Computed values

Compound	Case	Functional	Remark	Result
aqueous HCl attack on the Sn-O bond joining Sn(OH)3 and OIn(OH)2(H2O) in a cluster model of an In/Ga/Zn/Sn oxide like IGZO or ITO	3 additional explicit water molecules, 1 M preassociated etchant, incoming ligand binds to the metal first	r2SCAN-D4/SMD//B3LYP-D4	this method missed its lab check; the metal has fewer neighbors than in many solids, so may react far more easily than its film; the metal may hold too few waters; ωB97M-V's barriers on metals are below measured ones; forms with a further bridge, which can be much lower, were left out	Gibbs free energy of activation ΔG‡ at 25 °C for the greatest climb from the reactants or any previously reached minimum 50.1 kJ/mol; log10 of the per-bond transition state theory rate in s⁻¹ at 25 °C with 1 M preformed etchant complex 4.0
Si–Si bond cleavage in the silicon cluster model SiH(SiH3)(OH)-SiH3 by HF and H3O⁺ in aqueous solution	3 extra explicit H2O, [preassociated etchant] = 1 M, associative alternative to the lowest-energy path found	LC-ωPBE-D3(BJ)/SMD//B3LYP-D4	this method missed its lab check	Gibbs free energy of activation ΔG‡ at 25 °C for the greatest climb from the reactants or any previously reached minimum 127.9 kJ/mol
the aqueous cleavage of the Si-Ge bond of SiH2(GeH3)-GeH3 (a cluster model of SiGe) by OH⁻	1 further explicit water, etchant at 1 mol/L, associative path	LC-ωPBE-D3(BJ)/SMD//B3LYP-D4	this method missed its lab check; with so few waters the barrier may be far off; ωB97M-V's barriers for Ge and SiGe are far above those from measured etch rates	Gibbs free energy of activation ΔG‡ at 25 °C for the greatest climb from the reactants or any previously reached minimum 44.7 kJ/mol; log10 of the pseudo-first-order Eyring rate constant per bond in s⁻¹ at 25 °C and 1 mol/L etchant 5.0